According to DD-PBE0, the point defect H_i^{0} in SrGeP2O8 in C2/c, #15 (simulation box of 48 atoms) (remark: doubtful) has a calculated largest gap near EF of 3.617 eV.
According to HSE06 hybrid DFT, CsAcS2 in R3m has a calculated largest gap near EF of 3.783 eV and a calculated E_LUMO − E_HOMO of 3.783 eV.
According to HSEsol+SOC, Sn4ZrS2Se8 in P3m1, #156 has a calculated largest gap near EF of 1.069 eV and a calculated E_LUMO − E_HOMO of 1.069 eV.
At the DD-r²SCANH level, the point defect S_Br (site 2 of 2) in Cs4HClBr2 in P2/m, #10 (sublattice concentration 1/8) (remark: doubtful) shows a calculated largest gap near EF of 3.409 eV.
According to AM05, ordered CdSe0.75Te0.25 in P-4m2, #115 has a calculated largest gap near EF of 0.371 eV and a calculated E_LUMO − E_HOMO of 0.371 eV.
At the DFT-LDA level, Hg2CdS2Se in C2, #5 shows a calculated largest gap near EF of 0.840 eV and a calculated E_LUMO − E_HOMO of 0.840 eV.
According to HSE06 hybrid DFT, TiHf2N2O3 in Amm2, #38 has a calculated largest gap near EF of 3.264 eV and a calculated E_LUMO − E_HOMO of 3.264 eV.
At the N12 level, BiLa3O6 in R-3, #148 shows a calculated largest gap near EF of 2.841 eV and a calculated E_LUMO − E_HOMO of 2.841 eV.
At the MS-B86bl level, AuRb4I2Cl in P2/m, #10 shows a calculated largest gap near EF of 3.795 eV and a calculated E_LUMO − E_HOMO of 3.795 eV.
At the rVV10 level, Sn3HfS3Se5 in P3m1, #156 shows a calculated largest gap near EF of 0.413 eV and a calculated E_LUMO − E_HOMO of 0.413 eV.
At the B1WC level, the point defect Cr_Ta in tantalum(V) oxide (Ta2O5) in Pmmn, #59 (6.25% Cr-doped) shows a calculated largest gap near EF of 2.352 eV, a calculated E_LUMO − E_HOMO of 2.352 eV, a net spin magnetisation per cell of 1 μB and a maximum local spin moment of 1.112 μB. Experimentally, undoped Ta2O5 (phase not stated) has a band gap of 4.0 eV (approximate).
At the r²SCAN+rVV10 level, Hg substituting for Ga (site 4 of 7) in Ga7AlSe7S in P3m1 (1 in 21) shows a calculated largest gap near EF of 1.015 eV and a calculated E_LUMO − E_HOMO of 0.000 eV.
At the HSE06 hybrid DFT level, the point defect Fe_Ni in trirutile nickel tantalate (sublattice concentration 1/4) (remark: doubtful) shows a calculated largest gap near EF of 1.892 eV.
At the HSE06 hybrid DFT level, Ga2InAs3 in C2221, #20 shows a calculated largest gap near EF of 0.948 eV and a calculated E_LUMO − E_HOMO of 0.948 eV.
According to B3PW91, 15R-zinc(II) sulfide has a calculated largest gap near EF of 3.748 eV and a calculated E_LUMO − E_HOMO of 3.748 eV. In experiments on ZnS (β, F-43m), the band gap is 3.66 eV.
At the HSE06 hybrid DFT level, the point defect Te_Cd^{0} (site 3 of 5) in ordered CdS0.2Te0.8 in Cm, #8 (simulation box of 30 atoms) shows a calculated largest gap near EF of 1.288 eV and a calculated E_LUMO − E_HOMO of 1.288 eV.
According to DFT-LDA, a neutral Se-on-S antisite (site 1 of 4) in Cd2SSe in R3m (48-atom cell) has a calculated largest gap near EF of 0.376 eV and a calculated E_LUMO − E_HOMO of 0.376 eV.
According to HSE06 hybrid DFT, the point defect Fe_Zn (4-fold site) in tetragonal dizinc titanate (sublattice concentration 1/8) has a calculated largest gap near EF of 2.146 eV, a calculated E_LUMO − E_HOMO of 2.146 eV, a net spin magnetisation per cell of 4 μB and a maximum local spin moment of 3.488 μB. Experimentally, undoped Zn2TiO4 (cubic inverse spinel, Fd-3m) has an optical gap of 3.56 eV (direct Tauc plot, phase assigned within multiphase powder, diffuse reflectance Tauc plot).
According to r²SCAN+rVV10, a neutral Mo-on-Te antisite (site 5 of 6) in WMo3Se2Te6 in Cm (24-atom cell) has a calculated largest gap near EF of 0.387 eV and a calculated E_LUMO − E_HOMO of 0.000 eV.
At the r²SCAN50 level, the point defect Va_Sb^{0} (site 3 of 5) in ordered Ga0.4Al0.6P0.5Sb0.5 in P1, #1 (simulation box of 40 atoms) (remark: doubtful: the run may have ended in a false, metastable or unconverged electronic or spin state) shows a calculated largest gap near EF of 0.753 eV, a calculated E_LUMO − E_HOMO of 0.000 eV, a net spin magnetisation per cell of 0.500 μB and a maximum local spin moment of 0.082 μB.
At the HSE06 hybrid DFT level, the point defect Hg_Na in AgNaF2 in R-3m, #166 (sublattice concentration 1/7) (remark: doubtful: a missing or small moment may come from starting with too little spin, or none) shows a calculated largest gap near EF of 2.411 eV, a calculated E_LUMO − E_HOMO of 0.000 eV, a net spin magnetisation per cell of 0.000 μB and a maximum local spin moment of 0.000 μB.
At the PBE0 level, the point defect H_O (site 3 of 4) in LuYGe2O7 in C2, #5 (sublattice concentration 1/21) shows a calculated largest gap near EF of 3.228 eV, a calculated E_LUMO − E_HOMO of 1.905 eV, a net spin magnetisation per cell of 1 μB and a maximum local spin moment of 0.094 μB.
According to rVV10, BiScSb2Te6 in Cm, #8 has a calculated largest gap near EF of 0.392 eV and a calculated E_LUMO − E_HOMO of 0.392 eV.
According to LC-ωPBE, ordered Cd0.875Hg0.125S0.875Se0.125 in R3m, #160 has a calculated largest gap near EF of 5.700 eV and a calculated E_LUMO − E_HOMO of 5.700 eV.